First-principles data

crystal, symmetry, case, theory, result
Ge2Sc2S2Te3, Cm, at 1.5 GPa, r²SCAN, conduction-band effective mass 0.55 mₑ
BaCaHfSnO6, F-43m, -, LDA, computed band gap Eg 3.8 eV